Simulation summary

With r²SCAN, we obtain for HgSb$_{2}$ (#164) a volume of 29.9 Å³/atom.

With r²SCAN, we obtain for TiC (#65) a lowest optical phonon at the zone centre (negative if imaginary) of 147.3 cm⁻¹.

With HSE06+D3(BJ), we obtain for C5H4N2O3S2 (P-1) (-1.2% biaxial strain in the (001) plane) a calculated band gap of 3.05 eV.

Calculations on Ti$_{3}$Sn$_{5}$ (#47) with PBEsol yield a formation energy of -0.19 eV/atom.

Calculations on W$_{2}$MnTe$_{4}$Se$_{2}$ (#156) with PBEsol+DMFT (remark: not the ground state) yield a largest lasting moment of a d shell in the paramagnet of 3.495 μB and a largest instantaneous moment of a d shell of 3.704 μB.

Calculations on monoclinic Bi$_{2}$Ir (C2/m, No. 12) with PBEsol yield a lattice constant a of 12.91 Å, a lattice constant b of 4.106 Å, a lattice constant c of 5.862 Å, a density of 13.41 g/cm³, a mean distance to the nearest neighbour of 2.771 Å and a β of the conventional cell of 103.6 °.

Calculations on C$_{6}$H$_{9}$FO$_{4}$ (#19) (under 4 GPa) with AK13 yield a calculated smallest direct gap of 4.771 eV.

Calculations on Ta$_{2}$Co$_{8}$NiGa (#156) with r²SCAN yield a density of states within about 0.4 eV of the Fermi level of 0.999 states/eV per atom, a spin polarisation near the Fermi level of -44.13 % and a largest spin moment on one atom of 1.925 μB.

Calculations on CoPdNi (Imm2) with PBEsol yield a density of states within about 0.2 eV of the Fermi level of 0.936 states/eV per atom, a mean Fermi velocity of 3.131 10⁵ m/s, a spin polarisation near the Fermi level of -69.57 %, a largest spin moment on one atom of 1.854 μB, a magnetocrystalline anisotropy (positive for an easy axis) of -0.003 meV/atom and a magnetocrystalline anisotropy per volume (positive for an easy axis) of -0.044 MJ/m³.

With HSE06+D3, we obtain for Sc4S4TeSe (C2/m) a calculated smallest direct gap of 2.132 eV.

Calculations on Ca2HgO2I2 (C2/m) with PBEsol yield a formation energy of -1.87 eV/atom.

Calculations on Hg$_{3}$Mg$_{5}$S$_{7}$Se (#156) with PBEsol yield a volume of 24.1 Å³/atom.

With GW (G0W0 from r2SCAN), we obtain for chloranil (C$_{6}$Cl$_{4}$O$_{2}$) (biaxially strained by -0.75% in the (001) plane) a calculated smallest direct gap of 4.215 eV.

With PBEsol, we obtain for In$_{2}$Ge (#225) (remark: without LO-TO splitting) a highest zone-center phonon of 122 cm-1.

With HSE06+D3(BJ), we obtain for TiPt$_{2}$Se$_{6}$ (#12) (remark: doubtful: it includes the strain energy of another functional's geometry) a formation energy of -0.66 eV/atom.

Calculations on TiZr$_{2}$C$_{2}$ (#71) with PBEsol+DMFT yield a largest lasting moment of a d shell in the paramagnet of 0.090 μB, a largest instantaneous moment of a d shell of 1.535 μB and a mass enhancement of the quasiparticles of 1.074.

Calculations on CsRbBr$_{2}$I$_{4}$ (#166) with MS0 yield a hole mass (harmonic mean over directions) of 1.580 m_e.

Calculations on BaCu$_{2}$InSe$_{3}$S (#8) (uniaxial strain ε = -4.5% along [010]) with vdW-DF-C09 yield a density of states within about 0.2 eV of the Fermi level of 0.420 states/eV per atom.

With PBEsol, we obtain for MnCr$_{2}$SnO$_{6}$ (#146) a formation energy of -1.77 eV/atom.

Calculations on a sheet of WMoS3Se (+1% uniaxial strain in its plane, at right angles to a shortest lattice vector) with r²SCAN (remark: without LO-TO splitting) yield a highest zone-center phonon of 441 cm-1.

With PBEsol, we obtain for MnPd11 (Immm) (+1.6% biaxial strain in the (001) plane, other dimensions held) (remark: not the ground state) a density of states within about 0.4 eV of the Fermi level of 1.497 states/eV per atom, a spin polarisation near the Fermi level of 6.80 %, a largest spin moment on one atom of 3.962 μB, an energy relative to the unstrained cell of 9.106 meV/atom and a mean in-plane stress, positive in tension of 5.957 GPa.

With LDA, we obtain for ordered Cd$_{0.4}$Zn$_{0.6}$Se (#119) (+3.6% biaxial strain parallel to (001), zero out-of-plane strain) a calculated smallest direct gap of 0.528 eV.

Calculations on Sr$_{2}$GeO$_{4}$ (#139) with BEEF-vdW yield a formation energy of -2.49 eV/atom.

With r2SCAN+D3(BJ), we obtain for C$_{4}$H$_{5}$NO$_{4}$Se (#2) (uniaxial strain ε = +2.4% along [010]) a calculated smallest direct gap of 3.593 eV.